ordered InP$_{0.2}$As$_{0.4}$Sb$_{0.4}$ (C2/m), under +2.25% shear between [001] and [010] / PET-MAD-S 1.6 (machine-learned potential) (remark: without LO-TO splitting) / top zone-centre optical mode 220 1/cm
AgBrCl$_{2}$Pb (Pm) / PBEsol / mean atomic volume 32.5 Å3/atom
CsSnGaF6 (P1), -3.6% uniaxial strain along [001] / r2SCAN (remark: doubtful) / mean atomic volume 17.8 Å3/atom
GaSe$_{4}$Ta (P2/c) / r2SCAN / mean atomic volume 25.4 Å3/atom
BiCuO$_{4}$ (Cmmm) / r2SCAN / unit cell dimension a 6.515 angstrom / cell length b 6.534 angstrom / c-axis length 3.286 angstrom / density 7.988 g cm⁻³ / ⟨d$_{NN}$⟩ 1.967 angstrom / shortest bond length from O to its first coordination sphere 1.889 angstrom
NiO$_{3}$Zr (R-3) / r2SCAN / magnetic moment per atom 0.40 μB per atom
TlInS (Cmcm), -0.8% biaxial strain in the (001) plane / LDA / mean atomic volume 25.3 Å3/atom
Cs3RbLi2P2 (Pm) / r2SCAN (remark: without LO-TO splitting) / top zone-centre optical mode 507 1/cm
F$_{6}$LiNaTi (P312) / mBEEF / formation enthalpy -3.45 eV atom⁻¹
MnPbRhTi (F-43m) / PBEsol / softest optical mode frequency at q = 0 (negative if unstable) 180.4 1/cm
Hf$_{2}$N$_{4}$RuZr (P4mm) / rVV10 (remark: doubtful: it includes the strain energy of another functional's geometry) / formation enthalpy -1.22 eV atom⁻¹
CaCu$_{2}$Zr (P4/mmm) / r2SCAN+rVV10 / calculated band gap 0.00 eV
BaCaSb$_{2}$Sn (Cmc2$_{1}$), cell parameters taken from BaCaZnSb$_{2}$ / PBEsol / density of states N(E) averaged over approximately E$_{F}$ ± 0.2 eV 0.291 states/eV per atom
ScAl4P5 (I-4) / LDA / softest optical mode frequency at q = 0 (negative if unstable) 128.0 1/cm
Ag$_{2}$CdSiTe$_{4}$ (I-42m) / HSE06 / mean atomic volume 31.7 Å3/atom
AsCTi$_{2}$ (R3m) / PBEsol / Debye temperature Θ$_{D}$ from the average sound velocity 518.8 K
ordered Hg$_{0.8}$Zn$_{0.2}$S (I-4m2) / Stillinger-Weber (force field) (remark: without LO-TO splitting) / top zone-centre optical mode 430 1/cm
BeCd$_{3}$Se$_{2}$Te$_{2}$ (Cmm2) / PBEsol / bulk modulus B$_{0}$ 51 GPa
Au$_{3}$Zr (P6$_{3}$/mmc) / r2SCAN+SOC / density of states N(E) averaged over approximately E$_{F}$ ± 0.2 eV 0.630 states/eV per atom
Co$_{3}$VZn$_{2}$ (P4/mmm) / HSE06 / mean atomic volume 11.4 Å3/atom
Ag$_{2}$HfIn (Fm-3m) / r2SCAN / calculated band gap 0.00 eV
hcp Co (P63/mmc), +4.5% shear strain between [1-100] and [0001] / HSE06 (remark: doubtful: it relaxed to a cell whose proportions differ from the given one's by over 8%; without LO-TO splitting) / top zone-centre optical mode 251 1/cm
InLa$_{2}$OSc (P4/mmm) / HSE06 / density of states N(E) averaged over approximately E$_{F}$ ± 0.2 eV 0.707 states/eV per atom
ordered Al$_{0.5}$In$_{0.5}$S (R-3m) / r2SCAN (remark: without LO-TO splitting) / top zone-centre optical mode 392 1/cm